DFT results

formula; symmetry; method; result
Li2SiSe3; Cc; DD-r2SCANH+SOC; theoretical smallest direct gap 4.236 eV
BaCdB2O5; No. 5; GGA-PBEsol; volume 13.7 Å³ per atom
Ra3Sr2CaSe3Te3; Cm; r2SCAN+D3(BJ)-ATM; "mean electronic relative permittivity 5.117; long-wavelength refractive index (mean over directions) 2.262"
HfV2Mn; Immm; r2SCAN+rVV10; density of states within about 0.4 eV of the Fermi level 0.972 states/eV per atom